We ran RPBE on r2SCAN geometries on Cd dissolved in MoP (space group P-6m2, #187) (element-rich limits at μi = μi(pure element) or where a vacancy formation energy reaches zero, other compounds neglected) (remark: the same calculation in r2SCAN missed its lab check; this route is in doubt) and found that its equilibrium Ea for Mo-vacancy-assisted diffusion from the ground-state site, Mo-rich is 6.58 eV and its equilibrium activation energy Q for diffusion via Mo vacancies in the P-rich limit, measured from its lowest-energy site is 4.26 eV.
When dissolved Co in Mo3Si (space group Pm-3n) (rich limits set by the pure elements or spontaneous vacancies, ignoring other compounds) is calculated with r²SCAN (remark: this method missed its lab check; this route is in doubt), the equilibrium Ea for Mo-vacancy-assisted diffusion from the ground-state site, Mo-rich is 5.14 eV and the equilibrium activation energy Q for diffusion via Mo vacancies in the Si-rich limit, measured from its lowest-energy site is 3.77 eV.